Simulation summary

crystal  symmetry  method  net magnetic moment μ [μ_B/atom]
LaPbZn  P6$_3$/mmc  r2SCAN  0.00
Sr2LuIn3O8  Pmn21  r2SCAN  0.00
AlLa$_4$  I4/m  r2SCAN  0.00
FeRh2Zn  Fm-3m  r2SCAN  1.10
AlTi3N2  P63/mmc  r2SCAN  0.00
LiNaSe$_2$Zn  P3m1  HSE06  0.00
Ir$_{15}$Li$_2$Mo$_3$  P2/m  r2SCAN  0.00
RbInH4  F-43m  r2SCAN  0.00